First-principles data

[RPBE//rev-vdW-DF2] decomposition of surface-bound SiH4 to surface-bound SiH3 and H on Mo(110) with 6.2 coadsorbed Br atoms per nm², supercell area of 1.12 nm² (remark: the clean surface's value is doubtful): ΔΔE_TS (covered − clean, each vs. gas phase) = 1.55 eV
[optB88-vdW//rev-vdW-DF2] the reaction OH* → H* + O* on Si-terminated tetragonal MoSi2(112) precovered with 7.3 O per nm², 1.24 nm² cell (remark: the same calculation in rev-vdW-DF2 missed its lab check on clean surfaces' barriers; the layer has a lower arrangement that the search missed; the surface itself rearranges; counts from the reactant's rearranged layer; may include a further rebuilding of the surface): ΔΔE_TS (covered − clean, each vs. gas phase) = -1.26 eV
[r²SCAN+rVV10//rev-vdW-DF2] reaction Rh(cod)(Cp)* → Rh(Cp)* + cod* on Rh(111) precovered with 5.1 O per nm², 1.57 nm² cell, cod: 1,5-cyclooctadiene (remark: the same calculation in rev-vdW-DF2 missed its lab check on clean surfaces' barriers; DFT didn't follow the whole path; the slab's lower magnetic state isn't used; the clean surface's value is doubtful): ΔΔE_TS (covered − clean, each vs. gas phase) = -0.02 eV
[RPBE//rev-vdW-DF2] reaction Ru(C6H6)(chd)* + O* → Ru(cyclo[CCHCHCHCHCH])(chd)* + OH* on Ru(0001) precovered with 5.0 O per nm², 1.59 nm² cell, chd: 1,3-cyclohexadiene (remark: the barrier may be too high, as the path starts above the reactants' lowest state; a lower path, on which other bonds change too, may exist; the clean surface's cell may differ in width): ΔΔE_TS (covered − clean, each vs. gas phase) = 0.76 eV
[RPBE//rev-vdW-DF2] reaction Ru(chd)* → Ru* + chd* on Al-terminated RuAl(100) precovered with 9.3 Al per nm², 1.07 nm² cell, chd: 1,3-cyclohexadiene (remark: only an estimate, as no saddle converged; the clean surface's value is doubtful): ΔΔE_TS (covered − clean, each vs. gas phase) = -1.28 eV
[r²SCAN+rVV10//rev-vdW-DF2] reaction Co(EtCp)2* → Co(cyclo[C(CHCH3)CHCHCHCH])(EtCp)* + H* on Al/Co-terminated CoAl(110) precovered with 1.9 CH3CH(CH2)CH3 per nm², supercell area of 1.6 nm² (remark: the same calculation in rev-vdW-DF2 missed its lab check on clean surfaces' barriers; the program warned about an electronic state; the slab's lower magnetic state isn't used): ΔΔE_TS (covered − clean, each vs. gas phase) = 0.41 eV
[optB88-vdW//rev-vdW-DF2] the reaction Co(CH2CHCH2)* → Co(CH2CHCH)* + H* on Co/Si-terminated CoSi(100) precovered with 15.4 Si per nm², 1.17 nm² cell (remark: the same calculation in rev-vdW-DF2 missed its lab check on clean surfaces' barriers; the surface itself rearranges; the barrier may be too low, as DFT didn't follow the whole path): ΔΔE_TS (covered − clean, each vs. gas phase) = -0.29 eV
[RPBE//rev-vdW-DF2] surface reaction N2H4* → NH2NH* + H* on the (111) face of iridium at an initial methylcyclopentadienyl (MeCp) coverage of 1.9 nm⁻², supercell area of 1.61 nm² (remark: the clean surface's cell may differ in width): ΔΔE_TS (covered − clean, each vs. gas phase) = 0.55 eV